Calculated properties

HSE06 gives Hf4AlPC2 (P-6m2) a bulk modulus of 161 GPa. PBEsol predicts that ZrAuIn (P63mc) has a bulk modulus of 113 GPa. PET-OMAD-S (machine-learned potential) predicts that Be3Cd2Zn2Te7 (R3m) has a bulk modulus of 49 GPa. PET-OMat-S (machine-learned potential) gives Ca2AuNi2 (Immm) a bulk modulus of 70 GPa. PBEsol predicts that InN (F-43m) has a bulk modulus of 135 GPa. Experimentally, InN (wurtzite, P63mc) has a bulk modulus of 139 GPa (X-ray). HSE12+SOC predicts that BaCdSe2 (P63/mmc) has a bulk modulus of 51 GPa. LDA gives Cs3ClBr2 (P-3m1) a bulk modulus of 20 GPa. SevenNet-0 (machine-learned potential) predicts that Cu5Si (Cmmm) has a bulk modulus of 138 GPa. SevenNet-0 (machine-learned potential) predicts that TaAsO5 (P4/nmm) has a bulk modulus of 119 GPa. PET-OMAD-S (machine-learned potential) gives ScIn4GaN6 (C2/m) a bulk modulus of 175 GPa. PBEsol gives CaHfN2 (I41/amd) a bulk modulus of 181 GPa. PBEsol gives ReAlPb (I4mm) a bulk modulus of 140 GPa. PET-MAD-S 1.6 (machine-learned potential) gives TaW2Mo3 (P4/mmm) a bulk modulus of 206 GPa. PBEsol predicts that TaAlRu3 (Cmcm) has a bulk modulus of 263 GPa. HSE06 predicts that Sc2AuAl (P4/mmm) has a bulk modulus of 90 GPa. PBEsol predicts that Pt3Cd2 (P-3m1) has a bulk modulus of 190 GPa. PBEsol gives Ta4Nb4NiPd3 (I4mm) a bulk modulus of 209 GPa. EAM (force field) predicts that WMoPt4 (P4/mmm) has a bulk modulus of 198 GPa. r2SCAN predicts that MgMoCl6 (R-3) has a bulk modulus of 30 GPa. PET-OMat-S (machine-learned potential) gives YAu4In (Cmmm) a bulk modulus of 98 GPa. PBEsol predicts that Be2CdZn2Te5 (I-4m2) has a bulk modulus of 52 GPa. PBEsol gives PbGe2Te3 (Cm) a bulk modulus of 40 GPa. SevenNet-0 (machine-learned potential) predicts that RbOsF6 (R-3) has a bulk modulus of 13 GPa. MACE-MPA-0 (machine-learned potential) gives HfTiZn (P4/nmm) a bulk modulus of 106 GPa.